Task: estimate the rev-vdW-DF2 result for the reaction Mo(CH2CHCH2)(CO)2* → Mo(CH2CHCH2)(CO)* + CO* on Mo(321) (remark: this method puts whole depositions too far uphill).
Answer: reaction energy at infinite separation of the adsorbed species -0.01 eV

Q: What does r2SCAN+rVV10 give for GaEt3 adsorbed on bare bixbyite Y2O3(111) (molecular adsorption, coverage 0.52 nm⁻²)?
A: The E_def(surface) is 0.26 eV, the energy cost of distorting the adsorbate from its free geometry to its adsorbed geometry is 0.65 eV, the interaction energy of the strained adsorbate and surface in the distortion/interaction analysis is -3.42 eV and the E_ads,nl (nonlocal dispersion part of the adsorption energy) is -0.63 eV.